{"formula": "the transition state of the gas-phase ligand exchange Ir(acac)(cod) + SiH2Cl2 → Ir(cod)Cl + SiH2ClOC(CH3)(CHC(CH3)(O))", "case": "singlet path; acac: acetylacetonate, cod: 1,5-cyclooctadiene", "xc": "ωB97X-D3(BJ)", "length of the forming Si–O bond [angstrom]": 1.80, "BO_Mayer(Si–O) of the forming bond": 0.68}
{"formula": "an N dangling bond (backed by two Si) near the interface of Si3N4 on Si(001)", "case": "3.3 Å into the amorphous Si3N4 from interface 1, total charge 0, reaction: N• + H2 → N-H + H", "xc": "HISS", "remark": "one path at one site in one model; the bonds that change differ from those named; an end point may not be fully relaxed; the path dips below its end; not checked against measurements", "energy of the final state with respect to the neutral dangling bond plus free H2 [eV]": 0.08}
{"formula": "Si-N bond breaking by HF2⁻(aq) in SiCN modeled as a Si(NH2)3-NHSi(CH3)3 cluster", "case": "3 extra explicit H2O, [etchant] = 1 M, associative pathway", "xc": "r2SCAN-D4/SMD//B3LYP-D4", "remark": "this method missed its lab check; probably overstates the barrier, as another protonated group would leave first; ωB97M-V's Si-N barriers are far below those from measured etch rates", "largest free energy barrier at 25 °C measured from the reactants or any preceding minimum [kJ/mol]": 40.2, "common logarithm of the transition-state theory (TST) rate per bond per second in 1 molar etchant at 25 °C": 5.8}
{"formula": "rearranged bare β-Ga2O3(010) after HCl adsorption to a coverage of 5.1 nm⁻²", "case": "removal of one surface atom as GaCl3(g), surface unit cell of 1.37 nm²", "xc": "rev-vdW-DF2//r2SCAN+rVV10", "remark": "not checked against measurements; a rebuilt layer, which a real surface needn't reach; an upper bound", "minimum removal energy over the sites sampled, any ligands coming from the surface [eV]": 3.57}
{"formula": "Ni(CO)4/NiAl(110) adsorption system (Al/Ni-terminated, 5.3 CH3/nm² preadsorbed)", "case": "0.94 nm² surface supercell", "xc": "rev-vdW-DF2", "remark": "this method missed its lab check on clean surfaces; the layer rearranges into a lower form than its reference", "binding energy to the surface (negative if bound) [eV]": -0.45}
{"formula": "amorphous indium gallium zinc oxide (In:Ga:Zn = 1:2:1 in atomic ratio) with interstitial hydrogen", "case": "Fermi level at the conduction band edge, relative to ½H2", "xc": "HSE06", "remark": "a learned potential made the glass; the activation energy is too high, to judge by measurements", "σ(E_f,min + Em,LR) over samples, q = +1 [eV]": 0.12}
{"formula": "polar orthorhombic (Pca21) HfO2 with Sr on 6.25% of the cation sites and compensating vacancies on 3.12% of the O sites", "case": "(111) film at -2% biaxial strain, one quasi-random Hf30Sr2O62 cell, single domain, axis 1 the long one and 3 along the polarization as counted from fluorite", "xc": "r2SCAN+rVV10", "remark": "not checked against measurements", "elastic modulus C44 [GPa]": 90, "elastic modulus C55 [GPa]": 82, "elastic modulus C66 [GPa]": 108}
{"formula": "a-Si3N4 with 4.3 NH2/nm² and 4.3 NH/nm²", "case": "reaction N-H* + Mo(NtBu)2(NMe2)2 → N-Mo(NtBu)2(NMe2)* + HNMe2 (Mo(NtBu)2(NMe2)2 = bis(tert-butylimido)bis(dimethylamido)molybdenum) at a full inhibitor layer of butanal (bound by butanal → C4H8O*; 0.9 per nm²), 1.16 nm² surface unit cell", "xc": "ωB97M-V//r2SCAN+rVV10", "remark": "not checked against measurements; crowded by its periodic images; its edge-sharing tetrahedra may be unusually reactive; one patch of a glass that a learned potential made; the slab has a lower form", "barrier height measured from the adsorbed state [eV]": 1.03}
{"formula": "HfO2 with the monoclinic P21/c structure, Be acceptors on 6.25% of the cation sublattice, O-site vacancies (3.12%) providing charge compensation", "case": "zero stress, one Hf30Be2O62 special quasirandom structure (SQS)", "xc": "HSE06 on r2SCAN+rVV10 geometries", "remark": "not checked against measurements", "HOMO energy relative to the polar Pca2_1 phase, anion-aligned [eV]": 0.05, "conduction-band offset relative to the polar Pca21 phase (anion-aligned) [eV]": -0.21}
{"formula": "gaseous AuMe3(PMe3)", "xc": "ωB97M-V//PBE0-D3(BJ)", "ground-spin-state multiplicity": 1}
{"formula": "W in place of one Si atom 2.7 Å below the Si-terminated hexagonal MoSi2(10-11) surface", "xc": "rev-vdW-DF2", "remark": "this method missed its lab check on pure metals", "substitutional energy of W at the Si site (μ_W and μ_Si from the pure solids) [eV]": 1.97, "E_seg (vs. equivalent site 4.5 Å deep, negative when this site is preferred) [eV]": -0.49}
{"formula": "the aqueous oxidation of the Si-Ge bond of Si(GeH3)(OH)2-GeH3 (a cluster model of SiGe) by H2O2 with H3O⁺", "case": "3 further explicit waters, etchant at 1 mol/L, its parts already together, multistep oxidation", "xc": "ωB97M-V/SMD//B3LYP-D4", "remark": "this method missed its lab check; ωB97M-V's barriers for Ge and SiGe are far above those from measured etch rates", "largest free energy barrier at 25 °C measured from the reactants or any preceding minimum [kJ/mol]": 79.9, "base-10 logarithm of the per-bond Eyring rate in s⁻¹ at 25 °C and a pre-associated etchant concentration of 1 mol L⁻¹": -1.2}
{"formula": "a-InGaO (In:Ga = 1:1)", "case": "Ga atom (neighbours O at 1.81, 1.85 and 1.91 Å; H at 1.60 Å; nearest metal Ga at 2.89 Å; 1.6 Å from the defect) at an O vacancy holding one H (charge +1; as H on metal; the missing O was bonded to 1 In and 2 Ga; nearest metals Ga at 1.8 Å, In at 2.0 Å, Ga at 2.7 Å, Ga at 3.0 Å and In at 3.2 Å)", "xc": "LAK ΔSCF on r2SCAN geometries", "remark": "not checked against measurements; a learned potential made the glass; without the cell's charged background, about 0.2 eV higher per unit of positive charge", "Ga 2p binding energy relative to the average for gallium in the defect-free film [eV]": -0.26}
{"formula": "reaction Ni(dmap)2* + H* → Ni(dmap)* + Hdmap* on Ni-terminated δ-Ni2Si(100) (axes b < a < c)", "case": "Hdmap: 1-dimethylamino-2-propanol, dmap: 1-dimethylamino-2-propoxide", "xc": "r2SCAN+rVV10//rev-vdW-DF2", "remark": "this method puts whole depositions too far uphill", "energy of reaction with all species adsorbed separately [eV]": -1.26}
{"formula": "amorphous InGaZnO4 of low density (5.24 g/cm³)", "case": "In atom (neighbours O at 2.04, 2.13, 2.14, 2.18 and 2.30 Å; nearest metal Zn at 3.14 Å; 3.21 Å from the defect) at interstitial H (charge +1; as a hydroxyl; nearest metals Zn at 2.5 Å, Zn at 2.6 Å, Zn at 2.6 Å, In at 2.7 Å and In at 3.2 Å)", "xc": "LAK on r2SCAN geometries", "remark": "such values missed their lab check, which had only other elements; a learned potential made the glass; includes a lasting rearrangement of the glass", "indium-115 quadrupolar coupling C_Q [MHz]": 146, "asymmetry parameter η of the electric field gradient tensor": 0.78}
{"formula": "atomic N adsorbed on bare Co(0001)", "case": "coverage 1.19 per nm²", "xc": "vdW-DF2", "shortest adsorbate–surface N–Co distance [angstrom]": 1.80}
{"formula": "aqueous [Cd(H3SiO4)(H2O)5]⁺", "case": "octahedral, singlet, ligand bound by 1 O, protonated at O ×3; ligand, in any protonation state: silicate", "xc": "B3LYP-D4/C-PCM with no outer waters", "highest normal-mode frequency (harmonic) [cm^-1]": 3830}
{"formula": "milotaite (PdSbSe)", "case": "DFT-r2SCAN optimised crystal structure", "xc": "PBEsol", "ballistic conductance per unit area across the (001) plane [×10¹⁵ S/m²]": 0.331, "ballistic conductance per unit area across the (110) plane [×10¹⁵ S/m²]": 0.309, "ballistic conductance per unit area across the (111) plane [×10¹⁵ S/m²]": 0.314}
{"formula": "In-Ga-Zn oxide (amorphous, 1:1:2 metal atomic ratio)", "case": "Zn atom (bonded to 4 O; 2.51 Å from the defect) at interstitial H (charge +1; as a hydroxyl; nearest metals Zn at 2.2 Å, Zn at 2.5 Å, In at 2.6 Å, In at 2.8 Å and In at 2.8 Å)", "xc": "LAK on r2SCAN geometries", "remark": "such values missed their lab check; a learned potential made the glass", "⁶⁷Zn quadrupole coupling C_Q (eQV_zz/h) [MHz]": -29.2}
{"formula": "gas-phase reaction SiCl(CH3)3 → SiCl(CH2)(CH3)2 + H", "xc": "a collision-limit estimate on PBE0-D3(BJ) with Lindemann falloff", "remark": "not checked against measurements", "log10 of the upper-bound rate coefficient in s⁻¹ (300 °C, 100 Pa N2 buffer gas)": -20.1}
{"formula": "amorphous SiO2 with 4.1 OH per nm²", "case": "reaction O-H* + RuCpEt(CO)2 → O-Ru(C5H5)(CO)2* + C2H6 (RuCpEt(CO)2 = dicarbonyl(cyclopentadienyl)(ethyl)ruthenium) at a full inhibitor layer of (dimethylamino)trimethylsilane (bound by SiMe3(NMe2) + H* → SiC3H9* + C2H7N; 2.8 per nm²), 1.45 nm² cell", "xc": "HSE06-D3(BJ)//r2SCAN+rVV10", "remark": "not checked against measurements; from a constrained structure, not a true saddle; one patch of a glass that a learned potential made; the slab has a lower form", "TS energy relative to separated reactants [eV]": 3.44, "barrier height measured from the adsorbed state [eV]": 4.06, "shift of the transition-state energy by the inhibitor, inhibited less uninhibited surface, each at its best site [eV]": 3.38}
{"formula": "polar orthorhombic (Pca21) HfO2 with Zr on 50% of the cation sites, with the dopants filling adjacent cation planes in turn, normal to the polar phase's b axis", "case": "stress-free, Hf16Zr16O64 cell, single domain, axis 1 the long one and 3 along the polarization as counted from fluorite", "xc": "r2SCAN", "remark": "not checked against measurements", "e33 [C/m²]": -1.38, "e31 [C/m²]": -1.88, "e32 [C/m²]": -1.66, "e15 [C/m²]": -0.29, "e24 [C/m²]": 0.68}
{"formula": "gaseous ZnEt(OiPr)", "case": "name: ethyl(isopropoxo)zinc", "xc": "ωB97M-V without VV10//ωB97X-D3(BJ)", "dipole moment [D]": 1.34}
{"formula": "Si_Hf near the a-HfO2/a-InGaZnO4 interface", "case": "6-coordinated site (all O) in amorphous HfO2, 2.5 Å away from interface 2", "xc": "HSE06", "remark": "one site in one model; includes a wider rearrangement of the stack; this method missed its lab check", "U_eff = E(q+1) + E(q−1) − 2E(q) at q = +1 [eV]": -1.12}